{"formula": "W-Mo compound WMo2", "sg": "#69", "case": "uniaxially strained by +1.5% along [001]", "xc": "PBEsol", "calculated band gap [eV]": 0.00}
{"formula": "TiSi2O6", "sg": "C2", "case": "at 7.5 GPa", "xc": "HSE06", "calculated band gap [eV]": 6.25}
{"formula": "AlB4N5", "sg": "#160", "xc": "r2SCAN", "calculated band gap [eV]": 3.47}
{"formula": "W4Se5Te3", "sg": "#8", "case": "+0.8% (100) biaxial strain", "xc": "rev-vdW-DF2", "calculated band gap [eV]": 0.72}
{"formula": "bronze-phase titanium dioxide", "xc": "GFN1-xTB (tight binding)", "calculated band gap [eV]": 2.09, "experiment": "band gap 3.0 eV (TiO2 (B), n-type)"}
{"formula": "CoPtNiAl3", "sg": "Amm2", "xc": "LDA", "calculated band gap [eV]": 0.00}
{"formula": "bismuth antimonide", "sg": "#123", "case": "starting from the Pm structure", "xc": "PBEsol+D3(BJ)", "calculated band gap [eV]": 0.00}
{"formula": "SrAl2TiO6 (strontium aluminum titanium oxide)", "sg": "#121", "xc": "HSE06", "calculated band gap [eV]": 2.87}
{"formula": "cubic perovskite PZO", "xc": "vdW-DF", "calculated band gap [eV]": 2.35}
{"formula": "HgSe", "sg": "P3221", "xc": "GW (G0W0@PBE)", "calculated band gap [eV]": 1.82, "experiment": "HgSe (F-43m): band gap 0.0 eV (zero-gap material)"}
{"formula": "sodium orthovanadate", "sg": "#121", "xc": "r2SCAN", "calculated band gap [eV]": 4.33}
{"formula": "MgZnO2", "sg": "P3m1", "case": "-3% biaxial strain in the (10-10) plane", "xc": "PBEsol", "calculated band gap [eV]": 2.38, "experiment": "Mg0.5Zn0.5O (alloy): band gap 4.5 eV (film)"}